Sr₂P₂O₇ (C2/m)
functional: GGA-PBEsol
ε_∞ (isotropic average): 2.727
polarization-averaged long-wavelength refractive index: 1.651